DFT results

When monoclinic La2Y5Ac4ScO18 [#14] is calculated with r2SCAN, the incompressibility is 143 GPa.
We ran PBEsol on rhombohedral Pt4PbGe6P6 [#148] and found that its total magnetic moment per atom is 0.00 μB per atom.
When Zr2Cl3 [P-3m1] is calculated with r2SCAN+rVV10, the formation enthalpy is -1.86 eV per atom.
When the (0001) face of rhombohedral TlSn4 [#166] is calculated with r2SCAN, the surface energy per unit area is 0.29 J m-2.
When tetragonal Cs2NiO2 [#139] is calculated with r2SCAN+U, the formation enthalpy is -1.26 eV per atom.
When the (01-12) surface of Ni2Al2Ge2O9 [P-3c1] is calculated with r2SCAN+U, the surface energy per unit area is 1.54 J m-2.
We ran r2SCAN on the (11-20) face of hexagonal TaMoAs2 [#187] and found that its work function φ is 4.47 eV.
When the (112) face of tetragonal MnCoZn2 [#139] is calculated with r2SCAN, the work function φ is 4.65 eV.
When SOF2 [P21] is calculated with HSE06+D3, the calculated band gap is 7.02 eV.
When rhombohedral Li4C4Bi [#166] is calculated with PBEsol, the shear modulus G is 32 GPa and the elastic modulus is 84 GPa.
When the (211) face of cubic Co3Ge4Si3 [#229] (no spin) is calculated with r2SCAN, the work function φ is 4.64 eV.
We ran PBEsol on the (312) surface of TiNbRu4Ga2 [P4/mmm] and found that its surface energy per unit area is 2.83 J m-2.
We ran HSE06 on manganese(II) aluminate spinel [#227] (temperature: 300) and found that its HSE06-BTE ratio of four-phonon to total scattering for heat-conducting modes at T = 300 K is 2.9 % and its Λ_50 at 300 K (phonon BTE, HSE06) is 66.9 nm.
When tetragonal BiThNSe2 [#129] (temperature: 600, bands: hse06, carriers: holes, doping: 19) is calculated with AMSET without the carriers' screening of phonons (r2SCAN's bands fitted to HSE06's, with spin-orbit coupling), the p-type carrier mobility at 600 K computed with AMSET is 11 cm2/V·s, the AMSET hole mobility along the second-best axis at 600 K is 17 cm2/V·s, the Fröhlich scattering fraction for holes in the impurity-free crystal at 600 K is 96 %, the hole POP scattering rate at 600 K (undoped crystal) is 183.6 per ps, the AMSET-calculated mobility at 600 K for a hole concentration of 10¹⁹ cm⁻³ is 11 cm2/V·s and the p-type conductivity at p = 10¹⁹ cm⁻³ and 600 K (AMSET) is 32 S/cm.
When trigonal Si4C4O [#164] is calculated with r2SCAN, the volume is 10.2 A^3/atom.
We ran r2SCAN on monoclinic HfSnO4 [#13] and found that its total magnetic moment per atom is 0.00 μB per atom.
When trigonal BaAgCuGeTe4 [#144] is calculated with r2SCAN, the incompressibility is 35 GPa.
We ran r2SCAN on rhombohedral Ti7MoN8 [#160] and found that its calculated band gap is 0.00 eV.
When hexagonal Tb2Ni6InAl9 [#191] is calculated with PBEsol, the electrical resistivity due to phonon scattering at 300 K along the least resistive direction is 7.54 micro-ohm cm, the electrical resistivity anisotropy ratio (max/min) is 2.95, the phonon contribution to the electrical resistivity at 77 K (Ziman formula) is 1.76 micro-ohm cm, the temperature coefficient of resistivity (TCR) due to electron-phonon scattering at 300 K is 0.381 % per K, the electron mean free time in the Drude model at 300 K is 20.5 fs and the plasma frequency (PBEsol) is 4.21 eV.
When tetragonal Sr4PtBi2 [#122] is calculated with r2SCAN+rVV10, the crystal density is 6.73 g/cm³, the decomposition energy ΔE_d (compound minus competing phases) is 77 meV/atom and the cohesive energy per atom is 3.69 eV per atom.
When Si3Se2S4 [Fdd2] is calculated with r2SCAN+rVV10, the formation enthalpy is -0.65 eV per atom.
We ran HSE06 with spin-orbit coupling where it matters, at 300 K on orthorhombic Ca2GeTeO7 [#74] (carriers: both) and found that its conduction-band DOS effective mass from HSE06 is 0.35 mₑ and its density of states effective mass of holes calculated with the HSE06 hybrid functional is 3.33 mₑ.
We ran r2SCAN on rhombohedral Zn3Ta2N3 [#166] and found that its crystal density is 9.90 g/cm³, its decomposition energy ΔE_d (compound minus competing phases) is 141 meV/atom, its cohesive energy per atom is 4.98 eV per atom and its total density of states (TDOS) at E_F is 0.31 per eV per atom.
We ran r2SCAN on LaNdZr2O7 [Imma] and found that its formation enthalpy is -3.77 eV per atom.
When orthorhombic Ba2CeS4 [#55] is calculated with r2SCAN+rVV10, the crystal density is 4.35 g/cm³, the decomposition energy ΔE_d (compound minus competing phases) is 6 meV/atom and the cohesive energy per atom is 5.32 eV per atom.
When the (0001) face of trigonal LiGaGe2Si5As2 [#157] is calculated with r2SCAN+rVV10, the surface energy per unit area is 0.47 J m-2.
We ran r2SCAN+rVV10 on monoclinic NdBN2 [#4] and found that its formation enthalpy is -1.54 eV per atom.
We ran r2SCAN+U on the (10-14) face of rhombohedral NiSi(BO3)2 [#148] and found that its ionization potential (IP) is 7.46 eV.
We ran r2SCAN+rVV10 on the (0001) face of hexagonal thallium fluorosilicate (Tl2SiF6) [#186] and found that its surface energy per unit area is 0.23 J m-2.
When triclinic W3Si4O8S6 [#2] is calculated with r2SCAN+rVV10, the formation enthalpy is -2.10 eV per atom.
We ran linear response in r2SCAN on fcc metallic silver and found that its EPC constant λ (r2SCAN, SOC-corrected where applicable) is 0.14.
We ran r2SCAN on tetragonal Be2PdO3 [#131] and found that its shear modulus G is 97 GPa and its elastic modulus is 251 GPa.